Simulation summary

[DFT-PBEsol] rock-salt ZrC: bulk modulus B = 237 GPa [experiment: bulk modulus = 206 GPa (298 K)]
[MACE-MPA-0 (machine-learned potential)] CeBr3 (space group P6_3/m, No. 176): bulk modulus B = 22 GPa
[MACE-MPA-0 (machine-learned potential)] Fe4InGaN2 (space group P-6m2, No. 187): bulk modulus B = 105 GPa
[DFT-r2SCAN] Co4Cu3 (space group I4/mmm, No. 139), on the lattice of Co4Pt3: bulk modulus B = 82 GPa
[MACE-MPA-0 (machine-learned potential)] Al4Sb3Se (space group Cmmm, No. 65): bulk modulus B = 58 GPa
[DFT-HSE06] KB2AsO6 (space group R-3): bulk modulus B = 74 GPa
[PET-OMAD-S+D3(BJ) (machine-learned potential)] RbKZrCl6 (space group I-4, No. 82): bulk modulus B = 18 GPa
[DFT-PBEsol] WPt5 (space group P4/mmm, No. 123): bulk modulus B = 293 GPa
[DFT-PBEsol] LiAgPbN2 (space group P-4m2, No. 115): bulk modulus B = 85 GPa
[DFT-r2SCAN] AuGaTe2 (space group I-42d): bulk modulus B = 54 GPa
[MACE-MPA-0 (machine-learned potential)] Ta2TiGe3C6 (space group P3m1, No. 156): bulk modulus B = 175 GPa
[MACE-MPA-0 (machine-learned potential)] Ti7Sn (space group I4/mmm, No. 139): bulk modulus B = 102 GPa